Simulation summary

At the rVV10 level, neutral S(Pt) in monoclinic ZrPtSSe3 [Pm] (24-atom cell, μi = μi(pure element)) shows a defect formation energy of 2.02 eV. According to r2SCAN, the (100) facet of orthorhombic TiTa [Cmmm] (slab thickness = 9.3 Å) has a mean distance to the nearest neighbour of 2.707 Å, a distance between the film's outermost nuclei of 6.944 Å and a shortest distance between two atoms of 2.683 Å. At the SCAN+rVV10 level, tetragonal FrNa2AsS4 [I-42m] (remark: doubtful: it includes the strain energy of another functional's geometry) shows an energy of formation of -0.99 eV/atom. At the rVV10 level, HfVS2Se2 [C2/m] shows an energy of formation of -1.11 eV/atom.